Simulation summary

compound; space group; system; theory; V/N [Å3/atom]
Al5GaPN2Sb3; Cm; -; SG4; 19.7
Pd2 Pt1 Tl1; No. 123; -; PET-OMAD-S (machine-learned potential); 16.2
Ag2 Cu1 Ru2; No. 139; -; HSE06; 14.8
carbon disulfide (CS2); No. 136; -; r2SCAN+rVV10; 26.4
Hf3 Ru4 Zn1; No. 166; -; r2SCAN+D3(BJ)-ATM; 15.8
Pb2 S3 Sn1; No. 59; +1% (001) biaxial strain; HSE06; 27.3
Al1 Pt2; No. 51; -; r2SCAN; 14.6
ordered Hf0.125Zr0.875; No. 71; +1.2% (100) biaxial strain; PBEsol; 22.6